Calculations on KLiTaNbO6 in R3, no. 146 with PBEsol yield a unit cell dimension a of 5.559 Å, a c of 13.94 Å, a density of 5.555 g/cm3 and an average distance from each atom to its closest neighbor of 1.997 Å.